Computed values

According to harmonic transition-state theory on r2SCAN+rVV10//rev-vdW-DF2, the reaction Mo(HBr)(NH)* → Mo(NH)* + HBr* on Mo/N-terminated β-Mo2N(001) (remark: the same calculation in rev-vdW-DF2 missed its lab check on barriers; the program warned about an electronic state) has a log10 of the backward rate constant in s⁻¹ (300 °C, per site at unit coverages) of 11.2.
At the DFT-PBEsol level, interstitial B at the (114)[1-10] symmetric tilt grain boundary in C11b WSi2 (one solute atom per 0.82 nm²) (remark: not checked against measurements) shows a Rice-Wang change in the work of separation per solute atom (negative if embrittling) (solute left where the cleavage finds it) of -0.56 eV.
According to r2SCAN on r2SCAN+rVV10 geometries, a t-ZrO2 (100) slab in vacuum (P42/nmc, 8 cation layers) (each surface loses 1 O per 37 Å² cell and gains 2 Cl per O lost, hkl referred to a 3.6 × 3.6 × 5.2 Å cell) (remark: not checked against measurements) has a surface energy (mean of both faces, relative to the crystal and free HCl and H2O at 0 K) of 0.52 J/m2, an energy relative to the bulk monoclinic (P21/c) phase and free HCl and H2O at 0 K of 232.1 meV per cation, an energy of the crystal that it was cut from relative to the bulk monoclinic (P21/c) phase of 79.8 meV per cation and a magnitude of the difference between its faces' vacuum levels of 0.02 eV.
According to hybrid DFT (HSE06), Ni_Ge in zinc blende Ge0.5Si0.5 (remark: a further charge may be stable; a charge may not be stable; this method missed its lab check) has a lowest stable charge of -2 e.
At the DLPNO-CCSD(T)/CBS//B3LYP-D4 plus ωB97M-V/SMD solvation level, the aq. reaction producing CH3COOH + SiF2(OH)(GeH3) from CH3C(O)OOH + SiHF2(GeH3) (purely implicit solvation in pure water, undissociated molecules at 1 M) (remark: checked against only a few measurements) shows a Gibbs energy of reaction at 25 °C of -464.3 kJ/mol.
At the HSE06 on r2SCAN+rVV10 geometries level, the anatase polymorph of TiO2 doped substitutionally with 1 Bi (for Ti) and interstitially with 1 H per 8 formula units (most stable of the configurations tested, unstressed, P1 space group) (remark: not checked against measurements) shows a calculated band gap of 2.99 eV.
According to rev-vdW-DF2//r2SCAN+rVV10, the reaction [C5H7O2]* + HfCp2Me2 → Me* + [C5H7O2]Hf(C5H5)2Me* (HfCp2Me2 = bis(cyclopentadienyl)dimethylhafnium) at a full inhibitor layer of acetylacetone (enol) (bound by Hacac + OH* → C5H7O2* + H2O; 3.3 per nm²) on a-HfO2 slab with 6.7 surface OH per nm² (surface cell area 1.19 nm²) (remark: not checked against measurements; a product has no bond to the surface, and might desorb; one patch of a glass that a learned potential made) has a reaction energy (from the separated reactants to the adsorbed products) of -0.04 eV.
According to RPBE//rev-vdW-DF2, the elementary step Cp2ScCl_ads + AlH3_ads → Cp2Sc_ads + AlH3Cl_ads on the Al/Sc-terminated (111) facet of Al3Sc (remark: a lower path, on which other bonds change too, may exist; only an estimate, as no saddle converged) has an activation barrier from the separately adsorbed reactants of 1.02 eV.
At the DFT (r2SCAN) level, Al_C in 4H-carborundum (hexagonal C position in the 4H lattice, charge q = +1, 2 unpaired e⁻) shows a displacement of Al from the lattice site of 0.06 Å.
According to a collision-limit estimate on PBE0-D3(BJ), the gas-phase reaction InMe2(nPr) → InMe2 + nPr (remark: not checked against measurements) has a log10 of an upper bound on the high-pressure rate constant in s⁻¹ (200 °C) of -6.6, a log10 of an upper bound on the high-pressure rate constant in s⁻¹ (300 °C) of -2.0 and a log10 of an upper bound on the high-pressure rate constant in s⁻¹ (400 °C) of 1.2.
According to r2SCAN+rVV10, one V atom on free-standing monolayer 1H-WS2 with one S vacancy in the upper face (at the transition state for passing through) has a height above the sheet's mid-plane of -0.26 Å, a Bader charge of V of 1.05 e, a Hirshfeld moment of V of 0.32 μB, a net spin moment of 1 μB, a shortest V-W distance of 2.29 Å and a shortest V-S distance of 2.30 Å.
According to DFT (r2SCAN), the Cl-doped Σ17(530)[001] symmetric tilt grain boundary in bcc Mo (replacing Mo, 1.15 solute atoms per nm²) has a shortest Cl-Mo distance of 2.40 Å, a Bader charge of the Cl solute of -0.84 e and an expansion normal to the boundary, relative to the clean one of 0.00 Å.
At the CCSD(T)//ωB97X-D3(BJ) level, the gas-phase ion-pair formation e⁻ + Ni(CO)2 → Ni(CO)⁻ + CO⁺ + e⁻ (remark: not checked against measurements) shows a thermochemical threshold energy at 0 K of 15.14 eV.
At the DFT-PBEsol level, adsorbed atomic H on the (0001) surface of Ru (space group P63/mmc) (unreconstructed, with the B step (close-packed, with a triangular microfacet), on the vicinal (01-19) surface with terraces 10.5 Å wide on average, between A and B steps in turn, one H per 8.1 Å of step, with H at the step, in an fcc hollow, bonded to 2 Ru of the step's edge and 1 Ru of the terrace) (remark: converged only to about 0.04 eV) shows a change in the work function from the clean surface's of -0.01 eV.
At the scalar-relativistic CCSD(T) level, an isolated neutral Zn–Bi atom pair (lowest electronic state found, head-on collision, vs. center-of-mass energy) (remark: not checked against measurements; lacks spin-orbit coupling, which matters here) shows a distance of closest approach (at 1 eV) of 2.212 Å, a distance of closest approach (at 3 eV) of 1.966 Å, a distance of closest approach (at 10 eV) of 1.693 Å, a distance of closest approach (at 30 eV) of 1.435 Å and a distance of closest approach (at 100 eV) of 1.161 Å.
According to rev-vdW-DF2//r2SCAN+rVV10, the reaction O-[C6H15Si]* + HfCp(NMe2)3 → O-Hf(C5H5)(NMe2)2* + [C6H15Si]NMe2 (HfCp(NMe2)3 = (cyclopentadienyl)tris(dimethylamido)hafnium) at a full inhibitor layer of butyl(dimethylamino)dimethylsilane (bound by SiMe2(nBu)(NMe2) + H* → SiC6H15* + C2H7N; 2.1 per nm²) on a-SiO2 slab with 4.1 surface OH per nm² (surface cell area 1.45 nm²) (remark: not checked against measurements; one patch of a glass that a learned potential made; the separated products may be too high; the slab has a lower form) has a reaction energy (from the separated reactants to the separated products) of 0.04 eV.
At the r2SCAN with semicore states level, an O atom (bonded to 4 In at 2.14 to 2.32 Å) in amorphous In2O3 (defect-free, quenched sample 2) (remark: such values missed their lab check; a learned potential made the glass; the sign means little, as η is near 1) shows a quadrupole coupling C_Q of ¹⁷O of -1.54 MHz.
At the HSE06 on r2SCAN+rVV10 geometries level, vacancy-compensated Mg-doped Pca2₁ Hf0.5Zr0.5O2, Mg on 3.12% of cation sites and vacancies on 1.56% of O sites (biaxially strained (-3%) (111) film, single Zr16Hf15MgO63 SQS, coherent polarization reversal by exchange of the polar and nonpolar spacer layers) (remark: not checked against measurements) shows a switching barrier of 28.4 meV per formula unit.
According to RPBE//rev-vdW-DF2, the reaction cyclo[CCCH2CH2CCCH2CH2]* + O* → cyclo[CCCH2CH2CCCH2CH]* + OH* on Ir(211) (remark: not checked against measurements) has a reaction energy (each species adsorbed separately) of -0.11 eV.
According to DFT-PBEsol, monoclinic (P21/c) Hf0.5Zr0.5O2 with B on 6.25% of the cation sites and compensating vacancies on 1.56% of the O sites (stress-free, one quasi-random Hf15Zr15B2O63 cell) (remark: not checked against measurements) has a mean optical permittivity of 4.95.
At the PBEsol on HSE06 geometries level, a C dangling bond (backed by three Si, a C adatom on the hollow site) (charge +1; 0.3 Å into the amorphous SiO2 from the interface at the Si face (0001) of 4H-SiC; nearest its centre are C at 0.0 Å, Si at 2.0 Å and Si at 2.0 Å) in a stack of SiO2/4H-SiC stack with (0001) and (000-1) interfaces (model 3) (remark: atoms' shifts narrowly missed their lab check; one small model of the interface) shows an initial-state C 1s binding-energy shift caused by the defect (one atom 0.0 Å from the defect's centre) of 2.71 eV, an initial-state Si 2p binding-energy shift caused by the defect (mean over 3 atoms 2.0 Å from the defect's centre) of 0.76 eV, an initial-state C 1s binding-energy shift caused by the defect (mean over 2 atoms 2.5 Å from the defect's centre) of 1.00 eV, an initial-state C 1s binding-energy shift caused by the defect (one atom 2.6 Å from the defect's centre) of 0.93 eV, an initial-state O 1s binding-energy shift caused by the defect (one atom 3.2 Å from the defect's centre) of 0.38 eV and an initial-state O 1s binding-energy shift caused by the defect (mean over 2 atoms 3.3 Å from the defect's centre) of 0.41 eV.
At the DFT (r2SCAN) level, the O_N-Ge_Ga associate in wurtzite gallium(III) nitride (space group P63mc) (charge-state-specific ground-state geometry) (remark: the pair may not be bound; not checked against measurements) shows a lowest principal value of the elastic dipole (positive if it expands the crystal) (charge +2, Fermi level at the valence band top) of -2.1 eV, a middle principal value of the elastic dipole (positive if it expands the crystal) (charge +2, Fermi level at the valence band top) of 4.3 eV and a highest principal value of the elastic dipole (positive if it expands the crystal) (charge +2, Fermi level at the valence band top) of 4.3 eV.
At the harmonic transition-state theory on RPBE//rev-vdW-DF2 level, TaCl* → Ta* + Cl* on Al-terminated Al3Ta(110) shows a log10 of the forward rate constant in s⁻¹ (200 °C) of 1.2, a log10 of the forward rate constant in s⁻¹ (300 °C) of 3.1, a log10 of the forward rate constant in s⁻¹ (400 °C) of 4.5 and a log10 of the backward rate constant in s⁻¹ (300 °C, per site at unit coverages) of 11.2.
At the r2SCAN-D4//ωB97X-D3(BJ) level, the homogeneous gas-phase conversion of WF6 to W(N(CH3)2)F5 by ligand exchange with Al(N(CH3)2)3 releasing Al(N(CH3)2)2F (remark: not checked against measurements) shows a reaction enthalpy at 298 K of -83.9 kJ/mol.
According to DFT (r2SCAN), Cu (copper) (space group Fm-3m) (fully relaxed (111)[11-2] shear deformation) has a volume change (at 15.8% shear strain) of 0.3 % and a volume change (at 17.5% shear strain) of 0.4 %.
According to DFT (r2SCAN), the V_Mg-Na_Mg associate in MgO (magnesia) (space group Fm-3m) (charge-state-specific ground-state geometry) (remark: not checked against measurements) has a transition level above valence band (0/-1) of 0.22 eV, a pressure coefficient of the transition level's height above the valence band (0/-1) of 6 meV/GPa and a pressure coefficient of the transition level's depth below the conduction band (0/-1) of 56 meV/GPa.
According to LAK on r2SCAN geometries, an O atom (bonded to 1 In, 1 Ga and 1 Zn; 3.06 Å from the defect) at an O vacancy holding two H (charge 0; as two H on metals; the missing O was bonded to 3 In and 1 Zn; nearest metals In at 2.1 Å, In at 2.3 Å, Zn at 2.3 Å, In at 2.4 Å and Zn at 2.9 Å) in InGaZnO4 in the amorphous phase (remark: such values missed their lab check; a learned potential made the glass; includes a lasting rearrangement of the glass) has a quadrupole coupling C_Q of ¹⁷O of -3.53 MHz.
According to r2SCAN+rVV10, a surface Si atom (bonded to 2 Si, and to O of the adsorbate; 1.4 Å below the adsorbate-free surface's top heavy atom) beside intact adsorbed MoO2Cl2 on Si(100)-(2×1):F with F–Si–Si–F dimers (0.85 nm⁻² coverage) (remark: a bond of the surface opens) has a shortest bond length Si-Si of 2.34 Å, a longest bond length Si-Si of 2.35 Å and a bond length Si-O (to the adsorbate) of 1.68 Å.
At the r2SCAN-D4//ωB97X-D3(BJ) level, the electron-induced fragmentation of a free Al(SH) molecule into a singly charged aluminum cation, neutral SH and 2 outgoing electrons (remark: not checked against measurements) shows a thermochemical threshold energy at 0 K of 9.97 eV.
At the DFT (r2SCAN) level, Ta at the coincidence interface of Ru(0001) with Ti-terminated TiN(111) (substituting on the most compressed Ru site, one solute atom per 1.01 nm², matched at 16:13 surface cells, rotated by 13.9°, TiN strained by 0.3% and 0.3%) (remark: not checked against measurements; an idealized interface, with no sites tried inside the TiN) shows a segregation energy from a substitutional site in bulk Ru (negative if bound) of 0.03 eV.
According to DFT (r2SCAN), vacancy-compensated Mg-doped Pca2₁ ZrO2, Mg on 9.38% of cation sites and vacancies on 4.69% of O sites (fully relaxed, one Zr29Mg3O61 SQS, uniform switching through the tetragonal P4_2/nmc structure) (remark: not checked against measurements; a more distorted form of the stress-free polar phase is lower) has an energy of the reversed state relative to the start, with the dopants left in place of 13.4 meV per formula unit and a spontaneous polarization (half the charge switched along c) of 39.2 μC/cm².
According to r2SCAN-D4//ωB97X-D3(BJ), the gas-phase dissociation Ti(NCO)(OMe)3 → Ti(NCO)(OMe)2 + OCH3 (remark: not checked against measurements) has a bond dissociation energy at 0 K of 4.12 eV.